Q: What does r2SCAN ΔSCF on r2SCAN+rVV10 geometries give for a C atom (in C10H14InO4; bonded to 3 H and C; one of 4 alike) of the adsorbed product of the step O-H* + In(acac)3 → O-In(acac)2* + Hacac on OH-terminated amorphous InGaZnO4 (6.9 OH nm⁻²) (adsorption density 0.86 nm⁻²) (remark: its lab check passed, but had no case like this; one small patch, and a learned potential made the glass; the surface is metastable, as it has a lower form; the product may have lower forms)?
A: The C 1s BE (vs. E_vac of the adsorbate-free surface, one-point calibration to experiment) is 289.86 eV.

Q: What does CCSD(T)//PBE0-D3(BJ) give for the gas-phase reaction SiH2(NMe2)2 + NH3 → SiH(NH2)(NMe2)2 + H2 (remark: not checked against measurements; the barrier from the reactants' complex may be much higher)?
A: The ΔH‡ (298 K), one step, relative to separated reactants is 147.2 kJ mol⁻¹.

Task: estimate the a collision-limit estimate on ωB97M-V//PBE0-D3(BJ) result for the gas-phase reaction ZnMe(CH2Ph) → ZnMe + CH2Ph (remark: not checked against measurements).
Answer: common logarithm of an upper bound on the high-pressure-limit rate constant in s⁻¹ at 200 °C -10.2, common logarithm of an upper bound on the high-pressure-limit rate constant in s⁻¹ at 300 °C -5.2 and common logarithm of an upper bound on the high-pressure-limit rate constant in s⁻¹ at 400 °C -1.7

Task: estimate the r²SCAN result for wurtzite-type AlN with indium substituted on 33.3% of the cation sites ((0001) layer, -1% biaxial strain, one quasi-random Al32In16N48 structure, lowest polarization-inversion path found with no constraint on the path, 48 formula units) (remark: not checked against measurements).
Answer: ferroelectric switching barrier 90.8 meV per formula unit

Q: What does transition-state theory on r2SCAN+rVV10 give for the etch step (*Ge)2SiCl2 + Cl2(g) → (*Ge)SiCl3 + *GeCl (Cl2 breaking the Si-Ge back bond; once the site has reacted with 1 Cl2; Ge in place of two of the site's Si neighbours) on mono-Cl-terminated Si(100)-(2×1) (one Cl bonded to each dimer atom) (surface unit cell of 1.18 nm²) (remark: this method missed its lab check on barriers; a lower path may exist; includes the strain of a crowded layer)?
A: The log10 of the rate per vacant site in s⁻¹ for barrier crossing from the gas phase, 1 Torr and 25 °C is -4.6, the log10 of the rate per vacant site in s⁻¹ for barrier crossing from the gas phase, 1 Torr and 250 °C is -1.6, the log10 of the rate per vacant site in s⁻¹ for barrier crossing from the gas phase, 1 Torr and 600 °C is 0.1, the log10 of the rate constant (s⁻¹) from the adsorbed state at 25 °C is 2.4 and the log10 of the rate constant (s⁻¹) from the adsorbed state at 250 °C is 6.2.

Q: What does rev-vdW-DF2 give for CCHCHCC(C)O adsorbed on Ir(211)?
A: The adsorbate net charge from Bader charge analysis is -0.89 e, the work function shift on adsorption at 1 adsorbate per 1.09 nm² is -0.12 eV and the highest harmonic vibrational frequency of the adsorbate is 3113 cm⁻¹.

Task: estimate the harmonic transition-state theory on RPBE//rev-vdW-DF2 result for SiHCl3_ads → SiHCl2_ads + Cl_ads on silicon-terminated TiSi2(111) with the C54 structure (remark: a lower path, on which other bonds change too, may exist).
Answer: log10 k_b (s⁻¹ per site, unit coverages) at 300 °C 2.5 and base-10 logarithm of the reactive sticking coefficient at 300 °C -14.7

Q: What does r2SCAN+rVV10 give for the reaction SiMe3(NMe2) → SiMe3* + NMe2* (dissociative adsorption) on RuO2(110) surface, no adsorbates or surface termination groups (surface cell area 1.18 nm²) (remark: r2SCAN+rVV10's magnetism here may be an artefact)?
A: The zero-point correction to E_a from the adsorbed state is -0.02 eV, the zero-point energy correction to the transition-state energy relative to the separated reactants is -0.03 eV, the ZPE correction to the adsorption energy of the unreacted adsorbed state is 0.00 eV and the zero-point correction to ΔE_rxn, from the separated reactants to the product is 0.03 eV.

Q: What does rev-vdW-DF2 give for subsurface interstitial O under the Ru(10-10) surface (1.4 O atoms/nm², most stable site 2.15 to 4.3 Å deep)?
A: The vertical offset of O above the highest atoms of the clean substrate is -3.01 Å, the nearest-neighbor O–Ru distance is 1.89 Å and the partial charge on O from Bader analysis is -0.92 e.

Task: estimate the PBEsol on r2SCAN+rVV10 geometries result for Sr3Ti2O7 in the Ruddlesden-Popper structure with 2 substitutional Pb on the Sr sublattice per 2-formula-unit cell (lowest arrangement found, stress-free, space group P-1, the ideal Ruddlesden-Popper cell's axes a ≤ b) (remark: this method missed its lab check).
Answer: clamped-ion permittivity ε_∞,a 6.42, ε^∞_bb 6.20 and optical permittivity ε_∞ along c 6.11

Q: What does rev-vdW-DF2 give for the surface reaction SiI3N(C(CH3)(NCH(CH3)2))(CH(CH3)2)(ads) → iPr-amd(ads) + SiI3(ads) on NiSi2(111) with Si termination (iPr-amd: N,N'-diisopropylacetamidinate) (remark: this method missed its lab check; a lower, chelated state may have been missed)?
A: The activation energy from the adsorbed reactant is 1.60 eV.

Task: estimate the ωB97M-V/SMD//B3LYP-D4 result for the oxidation of the Si–Si bond in the silicon cluster model SiF3-Si(SiH3)3 by HO2⁻ in aqueous solution (explicit solvation by 3 extra waters, 1 molar etchant, oxidation in more than one elementary step) (remark: this method missed its lab check; the change with temperature is unreliable).
Answer: Gibbs free energy barrier at 80 °C (largest rise from the reactants or any preceding minimum) 35.3 kJ mol⁻¹ and log10(k_Eyring/s⁻¹) per bond at 80 °C with 1 mol/L etchant 7.6

Q: What does B2GP-PLYP-D3(BJ)//ωB97X-D3(BJ) give for the reaction AlOI(g) + e⁻ → AlO(g) + I⁻(g) (remark: not checked against measurements)?
A: The 0 K thermochemical limit for the reaction is 0.25 eV.

Q: What does PBE0-D3(BJ)/SMD//B3LYP-D4 give for the aqueous reaction C6H15FSi4 (SMILES F[Si]12C[SiH]3C[SiH](C[SiH](C3)C1)C2) + H2O → C6H17FOSi4 (SMILES C[SiH]1C[SiH]2C[SiH](C1)C[Si](O)(F)C2) (un-ionized molecules at 1 M in pure water, without explicit solvation) (remark: checked against only a few measurements)?
A: The Δ_rG(25 °C) is -53.9 kJ mol⁻¹.

Task: estimate the LAK on r2SCAN geometries result for an O atom (neighbours Ga at 1.85 Å (which has 4 O), Ga at 1.88 Å (4 O), In at 2.12 Å (5 O); 3.12 Å from the defect) at an O vacancy (charge +2; the missing O was bonded to 1 In and 2 Ga; nearest metals Ga at 2.2 Å, In at 2.6 Å, Ga at 3.0 Å, Zn at 3.4 Å and In at 3.5 Å) in amorphous 1:3:2 indium-gallium-zinc oxide (remark: such values missed their lab check; a learned potential made the glass; includes a lasting rearrangement of the glass).
Answer: ¹⁷O C_Q 3.73 MHz and EFG asymmetry parameter η 0.16

Task: estimate the PBEsol (partly with r2SCAN force constants) + T-matrix and Boltzmann transport result for lanthanum substituting for germanium (LaGe) in zinc blende GeSi (F-43m, no. 216) (ordered model, q = -1, La relaxed off-site, interstitial–vacancy-like geometry, without phonon–carrier scattering, n_def = 1×10²⁰ cm⁻³) (remark: the same calculation in r2SCAN missed its lab check on dopants that give free carriers; from a small supercell, whose images affect the defect strongly; the real, disordered material conducts heat much less well; rough, as an atom is too loosely held to be harmonic).
Answer: average phonon-defect scattering rate at 0.5 THz due to force-constant changes only 0.27 ns⁻¹, average phonon-defect scattering rate at 1 THz due to force-constant changes only 86 ns⁻¹, average phonon-defect scattering rate at 1.5 THz due to force-constant changes only 120 ns⁻¹, average phonon-defect scattering rate at 2 THz due to force-constant changes only 170 ns⁻¹, average phonon-defect scattering rate at 3 THz due to force-constant changes only 130 ns⁻¹ and average phonon-defect scattering rate at 4 THz due to force-constant changes only 140 ns⁻¹

Q: What does B3LYP-D4/C-PCM give for the second intermediate in the aqueous cleavage of the Si-O bond of Si(CH2Cl)(OH)2-OSiH3 (a cluster model of a low-k film or a silane's monolayer) by water (3 further explicit waters, in pure water, associative path; at this point: adduct)?
A: The distance between the central Si and the leaving O is 1.952 Å.

Task: estimate the RPBE//rev-vdW-DF2 result for the reaction CHC* → C2* + H* on Si-terminated hexagonal MoSi2(10-11) (remark: the barrier may be too low, as DFT didn't follow the whole path).
Answer: activation energy from the adsorbed reactant 1.83 eV

Q: What does r2SCAN+rVV10//rev-vdW-DF2 give for the reaction AlH3(N(CH3)3)* → AlH3* + N(CH3)3* on Al-terminated Al3Ti(110) (remark: this method puts whole depositions too far uphill)?
A: The energy of reaction with all species adsorbed separately is -0.08 eV.

Task: estimate the RPBE result for Cr_Fe at the 1/2⟨111⟩ edge dislocation in Fe (Im-3m, no. 229) (b = 1/2⟨111⟩, line direction ⟨112⟩, slip plane (110), defect spacing of 7.0 Å along the line).
Answer: distance between Cr and its closest neighboring atom at the core 2.47 Å, Loewdin partial charge of the chromium atom at the dislocation core 0.29 e, separation between the most favourable binding site and the centre of the dislocation core 1.6 Å and excess Voronoi volume of its most stable site in the clean dislocation core 16.6 %

Task: estimate the ωB97X-D3(BJ) result for the product complex of the gas-phase reaction Hf(CH3CH(CH3)O)4 + SiH3OH → Hf(CH3CH(CH3)O)3(OSiH3) + CH3CH(CH3)OH (singlet; second reactant: a molecular model of a lone silanol, in its smallest model; surface modeled: silica).
Answer: r(Hf–O) of the scissile bond 2.34 Å, Mayer bond order (MBO) of the Hf–O bond cleaved during the reaction 0.33, r(H–O) of the scissile bond 2.20 Å, Mayer bond order (MBO) of the H–O bond cleaved during the reaction 0.02, d(Hf–O) for the bond formed by the reaction 2.03 Å and Mayer bond order of the Hf–O bond formed in the reaction 0.76

Task: estimate the PBEsol (partly with r2SCAN force constants) + T-matrix and Boltzmann transport result for Y on Ga's site in zinc-blende GaAs (F-43m) (neutral, 1e20 defects/cm³) (remark: the same calculation in r2SCAN missed its lab check; from a small supercell, whose images affect the defect strongly).
Answer: defect contribution to the mean phonon scattering rate at 0.5 THz 0.26 ns⁻¹, defect contribution to the mean phonon scattering rate at 1 THz 12 ns⁻¹, defect contribution to the mean phonon scattering rate at 1.5 THz 100 ns⁻¹, defect contribution to the mean phonon scattering rate at 2 THz 88 ns⁻¹, defect contribution to the mean phonon scattering rate at 3 THz 48 ns⁻¹ and defect contribution to the mean phonon scattering rate at 4 THz 5.4 ns⁻¹

Task: estimate the B2GP-PLYP-D3(BJ)//ωB97X-D3(BJ) result for the gas-phase dissociative ionization e⁻ + InMe2(OiPr) → InMe(OiPr) + CH3⁺ + 2 e⁻ (remark: not checked against measurements).
Answer: 0 K thermochemical limit for the reaction 12.33 eV

Task: estimate the DFT-LDA result for rutile TiO2 codoped with 1 Al_Ti and 1 P_Ti per 16 f.u. (lowest-energy arrangement identified, zero stress, space group P1, ideal rutile cell setting with a ≤ b) (remark: not checked against measurements; the rutile cell can't hold a distortion that may lower it; undoped rutile TiO2 comes out much too soft; includes local shifts around the defects).
Answer: average polar displacement of Ti along a 0.022 Å, average Ti polar off-centering along b 0.009 Å and average polar displacement of Ti along c 0.029 Å